Computed values

We ran r2SCAN meta-GGA on an O atom (bonded to 1 In, 2 Ga and 1 Zn; 3.68 Å from the defect) at interstitial H (charge -1; as a hydroxyl; nearest metals Zn at 2.4 Å, Zn at 2.5 Å, Ga at 2.5 Å, Ga at 2.5 Å and In at 2.8 Å) in InGaZnO₄ in the amorphous state (remark: not checked against measurements; a learned potential made the glass; metals trap two of the electrons, and in HSE06 such forms are almost never as stable as charge +1; without the cell's charged background, about 0.2 eV higher per unit of positive charge; with the core hole its sign may differ) and found that its initial-state O 1s core-level binding energy shift relative to the O average in the defect-free film is -0.41 eV and its initial-state ΔBE(O 1s) vs. the same atom without the defect is -0.17 eV.